DFT results

With GGA-PBEsol, we obtain for a neutral tin vacancy (site 2 of 3) in tetragonal Sr2Ir3AgSn4 (P-4m2, no. 115) (supercell of 30 atoms) a density of states N(E) averaged over approximately E_F ± 0.4 eV of 0.613 states/eV per atom.

Calculations on a substitutional nitrogen impurity at the boron site (4-fold site) in orthorhombic magnesium tetraboride (MgB4) (Pnma, no. 62) (1 out of 32) with MACE-MPA-0 (machine-learned potential) yield a substitutional energy of 0.00 eV.